{"compound": "CO release from adsorbed Rh(acac)(CO)₂, leaving Rh(acac)(CO)* and CO*, over Rh(211) at a precoverage of 7.9 NH per nm²", "system": "1.78 nm² cell, acac: acetylacetonate", "method": "harmonic transition-state theory on RPBE//rev-vdW-DF2", "remark": "the barrier may be too high, as the path starts above the reactants' lowest state; the layer rearranges into a higher form than its reference, and a lower one may exist; may be too fast, as any rise to the separated fragments isn't counted", "log10 of the forward rate constant in s⁻¹ at 200 °C": 7.3, "log10 of the forward rate constant in s⁻¹ at 300 °C": 8.4, "log10 of the forward rate constant in s⁻¹ at 400 °C": 9.1, "log10(reaction probability per collision from the gas) at 300 °C, site blocking by the layer ignored": -10.8}
{"compound": "decomposition of CoCl₂* to CoCl* + Cl* on Co/Si-terminated CoSi(100) preloaded with 8.5 Cl/nm²", "system": "1.17 nm² cell", "method": "harmonic transition-state theory on RPBE//rev-vdW-DF2", "remark": "the surface itself rearranges; the layer rearranges into a higher form than its reference, and a lower one may exist; an adsorbed state may be short-lived; the barrier may be too high, as the path starts above the reactants' lowest state; only an estimate, as no saddle converged; the reactant is unbound in this method, so this means little", "log10 of the forward rate constant in s⁻¹ at 200 °C": -1.7, "log10 of the forward rate constant in s⁻¹ at 300 °C": 0.7, "log10 of the forward rate constant in s⁻¹ at 400 °C": 2.4}
{"compound": "reaction Hf(N(CH3)2)2(NH2)(Cp)* + H* → Hf(N(CH3)2)(NH2)(Cp)* + HN(CH3)2* on Hf/N-terminated HfN(100)", "method": "harmonic transition-state theory on rev-vdW-DF2", "remark": "this method missed its lab check on barriers; a much lower path may exist", "200 °C forward rate constant per site at unit coverages, log10(k/s⁻¹)": -7.1, "300 °C forward rate constant per site at unit coverages, log10(k/s⁻¹)": -3.4, "400 °C forward rate constant per site at unit coverages, log10(k/s⁻¹)": -0.9, "common logarithm of the rate constant of the back reaction in s⁻¹ per site, at 300 °C and unit coverages": -2.1}
{"compound": "the reaction CH3CH(CH3)NCHCH* → CH3CH(CH2)NCHCH* + H* on Ni/Si-terminated NiSi(010) (axes b < a < c)", "method": "harmonic transition-state theory on optB88-vdW//rev-vdW-DF2", "remark": "the same calculation in rev-vdW-DF2 missed its lab check on barriers", "log10 of the forward rate constant in s⁻¹ at 200 °C": 1.9, "log10 of the forward rate constant in s⁻¹ at 300 °C": 3.7, "log10 of the forward rate constant in s⁻¹ at 400 °C": 4.9, "common logarithm of the rate constant of the back reaction in s⁻¹ per site, at 300 °C and unit coverages": 0.2}